Computed values

crystal & symmetry & case & method & remark & result \\
\hline
trigonal Se & P3121 & Mo substituting for Se, 1.85% Mo & r2SCAN & - & net spin moment of the cell 2 μB; largest spin moment on one atom 1.543 μB \\
barium aluminum niobate & Fm3̄m, No. 225 & Mo_Nb, 1/4 substitution & PBEsol & - & net spin moment of the cell 1 μB; largest spin moment on one atom 0.535 μB \\
magnesium orthotitanate & Pbam, No. 55 & Nb_Ti, 1/4 substitution & PBEsol & doubtful & net spin moment of the cell 0.000 μB; largest spin moment on one atom 0.094 μB \\
W2Se3Te & P-6m2 & neutral W vacancy (site 3 of 3), 36-atom cell & M11 & doubtful: the moment doesn't fit the electron count, so bands are partly filled on this k-mesh & net spin moment of the cell 1.778 μB; largest spin moment on one atom 0.408 μB \\
NaNiO₆I & P312, No. 149 & neutral Iᵢ, 27-site supercell & PBEsol & - & net spin moment of the cell 1 μB; largest spin moment on one atom 0.733 μB \\
4M-yttrium fluoroselenide & - & P_Se (site 1 of 4), dopant: P, 12.5% & PBEsol & doubtful: the moment doesn't fit the electron count, so bands are partly filled on this k-mesh & net spin moment of the cell 0.600 μB; largest spin moment on one atom 0.282 μB \\
Ba₃Zr₂PbO₉ & P3̄m1, No. 164 & Ta_Zr, 1/6 substitution & r2SCAN+rVV10 & doubtful: the moment doesn't fit the electron count, so bands are partly filled on this k-mesh & net spin moment of the cell 0.852 μB; largest spin moment on one atom 0.062 μB \\
RaHN & I4mm & neutral H interstitial, 24-atom cell & OFR2 & - & net spin moment of the cell 1 μB; largest spin moment on one atom 0.219 μB \\
magnesium manganite & Fddd, No. 70 & Ti_Mn, 1/8 substitution & BLYP & - & net spin moment of the cell 3 μB; largest spin moment on one atom 4.151 μB \\
Sc₆NiGa₂ & P6̄2m, No. 189 & neutral v_Sc (13-fold site), 27-site supercell & HSE06 & doubtful & net spin moment of the cell 7.006 μB \\
RbKZnGe & Amm2, No. 38 & neutral Kᵢ, 32-site supercell & MS0 & doubtful & net spin moment of the cell 0.232 μB; largest spin moment on one atom 0.014 μB \\
CaIn2O4 & Cmcm & neutral Ca vacancy, 28-atom cell & TASK & - & net spin moment of the cell 2 μB; largest spin moment on one atom 0.548 μB \\
CaInVF₆ & P312, No. 149 & neutral Cuᵢ, 27-site supercell & HLE17 & - & net spin moment of the cell 7 μB; largest spin moment on one atom 2.252 μB \\
KMo₂O₂Cl₇ & C2/c, No. 15 & F_Cl (site 4 of 4), 1/14 substitution & WC & - & net spin moment of the cell 4 μB; largest spin moment on one atom 0.802 μB \\
cubic scandium oxide & - & Br_O, 1/24 substitution & LDA & - & net spin moment of the cell 1 μB; largest spin moment on one atom 0.387 μB \\
NbPt₂ & Immm, No. 71 & Cr_Nb, 1/9 substitution & r2SCAN & doubtful & net spin moment of the cell 1.951 μB \\
LN-type zinc metatitanate & - & Ir_Ti, 1/8 substitution & r2SCAN & - & net spin moment of the cell 1 μB \\
ilmenite NiTiO3 & R-3 & Hf substituting for Ni, 1 in 8 & r2SCAN & not the ground state & net spin moment of the cell 12 μB; largest spin moment on one atom 1.604 μB \\
HgZn₂S₂Te & P3m1, No. 156 & neutral S_Hg, 24-site supercell & r2SCAN+D3(BJ)-ATM & doubtful: the moment doesn't fit the electron count, so bands are partly filled on this k-mesh & net spin moment of the cell 0.699 μB; largest spin moment on one atom 0.209 μB \\
Na₂LiTlCl₆ & R3, No. 146 & neutral v_Tl, 40-site supercell & PBEsol & - & net spin moment of the cell 3 μB; largest spin moment on one atom 0.422 μB \\
VPd₃ & Pm3̄m, No. 221 & Rh_V, 1/8 substitution & r2SCAN+rVV10 & doubtful & net spin moment of the cell 12.77 μB \\
Ti₂VO₅ & C2/c, No. 15 & neutral Oᵢ, 32-site supercell & MS0 & - & net spin moment of the cell 10 μB; largest spin moment on one atom 2.141 μB \\
Ag₃CuF₈ & R3̄m, No. 166 & neutral Agᵢ, 24-site supercell & PBEsol & doubtful: the moment doesn't fit the electron count, so bands are partly filled on this k-mesh & net spin moment of the cell 0.740 μB; largest spin moment on one atom 0.662 μB \\
HgZn5S3Te3 & P3m1 & Al substituting for Zn (site 1 of 5), 1 in 15 & Hartree-Fock & doubtful & net spin moment of the cell 0.000 μB; largest spin moment on one atom 0.000 μB \\
SrCaHf₂O₆ & Imm2, No. 44 & Nb_Hf, 1/6 substitution & r2SCAN+rVV10 & - & net spin moment of the cell 1 μB; largest spin moment on one atom 0.509 μB \\
SnSi₂Ge₃ & P6₃mc, No. 186 & neutral v_Si (site 2 of 2), 36-site supercell & PBEsol & - & net spin moment of the cell 0.092 μB; largest spin moment on one atom 0.005 μB \\
IrCoGe₂ & Fm3̄m, No. 225 & Si_Ge, 1/16 substitution & BEEF-vdW & - & net spin moment of the cell 12.6 μB; largest spin moment on one atom 1.231 μB \\
Ca4O3F2 & C2/m & N substituting for O (6-fold site), 1 in 9 & r2SCAN+D3(BJ)-ATM & - & net spin moment of the cell 1 μB; largest spin moment on one atom 0.806 μB \\
Li₇AuN₂ & Cmmm, No. 65 & Si_N, 1/12 substitution & r2SCAN & - & net spin moment of the cell 0.924 μB; largest spin moment on one atom 0.100 μB \\
silica & Cmc2₁, No. 36 & H_O (site 2 of 5), 1/16 substitution & r2SCAN+D3(BJ)-ATM & - & net spin moment of the cell 1 μB; largest spin moment on one atom 0.099 μB \\
In₄Ga₂PAs₅ & P1, No. 1 & Ti_In (site 1 of 4), 1/12 substitution & Hartree-Fock & - & net spin moment of the cell 1 μB; largest spin moment on one atom 0.962 μB \\
Rb₃BiF₆ & R3, No. 146 & neutral v_Rb (site 2 of 3), 30-site supercell & WC & - & net spin moment of the cell 1 μB; largest spin moment on one atom 0.209 μB \\